Computed values

r2SCAN predicts that H interstitial in an amorphous In-Ta mixed oxide (In:Ta = 5:1 by moles of metal) (remark: a learned potential made the glass; not checked against measurements; the RPA puts such levels lower in energy; single trapped electrons weren't searched, and may be lower in hybrids; some of its traps are shallow in r2SCAN, and may ionise in a larger cell) has a standard deviation of the (+1/-1) charge transition level over sites of 0.25 eV and a standard deviation of the (+1/-1) charge transition level over sites, after any downhill hop in each charge state of 0.24 eV.

HISS gives oxygen vacancy (V_O) in amorphous indium tin zinc oxide with In:Sn:Zn = 1:1:1 (remark: a learned potential made the glass; not checked against measurements; leaves out sites that trap nothing; some of its traps are shallow in r2SCAN, and may ionise in a larger cell) a standard deviation of the (+2/0) charge transition level over sites of 0.47 eV, a standard deviation of the (+2/0) charge transition level over sites, after any downhill hop in each charge state of 0.40 eV and a σ[ε(+2/0)] over sites, both charges kept on one site of 0.35 eV.